Task: estimate the r²SCAN+rVV10 result for Mg replacing Ta (Mg_{Ta}) in tantalum(IV) sulfide (space group #166) (1/8 substitution).
Answer: substitution energy 0.26 eV